Calculated properties

Formula  System  Theory  Remark  A_iso(¹³⁹La) [MHz]  ¹³⁹La dipolar hyperfine term A_dip (A∥ = A_iso + 2A_dip) [MHz]
A-type lanthanum sesquioxide  vacancy–Al complex (VO–AlLa), charge -1, spin 1/2, on the O site with 4 La at a mean 2.39 Å, about Cs symmetry, nucleus: La with 7 O at 2.36 to 2.77 Å, 4.01 Å from the atom with the most spin, mean of 2 alike  HSE06  hardly checked against measurements for such a metal; the orbital term is left out, and may be large; the isotropic part lacks core polarization  7.55  0.25